Calculated properties

Crystal  Symmetry  Case  Theory  Remark  Result
tetragonal GeHf3O8  I-42m, no. 121  electron transport  r²SCAN + spin-orbit coupling  -  Seebeck coefficient at 900 K (doping 1e+18 per cm³) -820 μV/K; Seebeck coefficient at 900 K (doping 1e+19 per cm³) -622 μV/K; Seebeck coefficient at 900 K (doping 1e+20 per cm³) -424 μV/K; Seebeck coefficient at 900 K (doping 1e+21 per cm³) -229 μV/K
trigonal Cu2Mg3P4Zn2  P-3m1, no. 164  p-type carriers  r²SCAN + spin-orbit coupling  The undoped crystal's own electrons and holes change the coefficient by 10 μV/K or more up to 10²⁰ per cm³ at 300 K, up to 10²⁰ at 600 K and up to 10²⁰ at 900 K, and the second set's often at heavier doping and lower temperature too. Those values, of which some even have their sign reversed, hang on the overlap, and on giving electrons and holes the same relaxation time. r2SCAN can close a real gap. HSE06 gives these bands a gap of 0.13 eV  Seebeck coefficient at 900 K (doping 1e+18 per cm³) -14 μV/K; Seebeck coefficient at 900 K (doping 1e+19 per cm³) -12 μV/K; Seebeck coefficient at 900 K (doping 1e+20 per cm³) 16 μV/K; Seebeck coefficient at 900 K (doping 1e+21 per cm³) 56 μV/K
triclinic C12H12Br2CdN2O2  P-1, no. 2  p-type carriers  HSE06 + spin-orbit coupling  The holes are so heavy that they may hop rather than move in bands, which the calculation assumes  Seebeck coefficient at 900 K (doping 1e+18 per cm³) 778 μV/K; Seebeck coefficient at 900 K (doping 1e+19 per cm³) 580 μV/K; Seebeck coefficient at 900 K (doping 1e+20 per cm³) 381 μV/K; Seebeck coefficient at 900 K (doping 1e+21 per cm³) 178 μV/K
rhombohedral Bi2GeSe4  R3m, no. 160  p-type carriers  r²SCAN + spin-orbit coupling  The undoped crystal's own electrons and holes change the coefficient by 10 μV/K or more up to 10¹⁹ per cm³ at 300 K, up to 10²⁰ at 600 K and up to 10²⁰ at 900 K, and the second set's often at heavier doping and lower temperature too. Those values, of which some even have their sign reversed, hang on the overlap, and on giving electrons and holes the same relaxation time. r2SCAN can close a real gap. HSE06 gives these bands a gap of 0.03 eV  Seebeck coefficient at 900 K (doping 1e+18 per cm³) -6 μV/K; Seebeck coefficient at 900 K (doping 1e+19 per cm³) 0 μV/K; Seebeck coefficient at 900 K (doping 1e+20 per cm³) 55 μV/K; Seebeck coefficient at 900 K (doping 1e+21 per cm³) 74 μV/K
orthorhombic ClO4Rb  -  electron transport  r²SCAN + spin-orbit coupling  -  Seebeck coefficient at 900 K (doping 1e+18 per cm³) -565 μV/K; Seebeck coefficient at 900 K (doping 1e+19 per cm³) -368 μV/K; Seebeck coefficient at 900 K (doping 1e+20 per cm³) -181 μV/K
Nb(S2)(P2S6)  Cmce  electrons  HSE06 + spin-orbit coupling  -  Seebeck coefficient at 900 K (doping 1e+18 per cm³) -727 μV/K; Seebeck coefficient at 900 K (doping 1e+19 per cm³) -529 μV/K; Seebeck coefficient at 900 K (doping 1e+20 per cm³) -331 μV/K; Seebeck coefficient at 900 K (doping 1e+21 per cm³) -139 μV/K
monoclinic O6SeSr3  P21/c, no. 14  electron transport  HSE06 + spin-orbit coupling  -  Seebeck coefficient at 900 K (doping 1e+18 per cm³) -695 μV/K; Seebeck coefficient at 900 K (doping 1e+19 per cm³) -497 μV/K; Seebeck coefficient at 900 K (doping 1e+20 per cm³) -304 μV/K; Seebeck coefficient at 900 K (doping 1e+21 per cm³) -135 μV/K
SrYCuSe3  Cmcm  holes  r²SCAN + spin-orbit coupling  -  Seebeck coefficient at 900 K (doping 1e+18 per cm³) 682 μV/K; Seebeck coefficient at 900 K (doping 1e+19 per cm³) 487 μV/K; Seebeck coefficient at 900 K (doping 1e+20 per cm³) 295 μV/K; Seebeck coefficient at 900 K (doping 1e+21 per cm³) 131 μV/K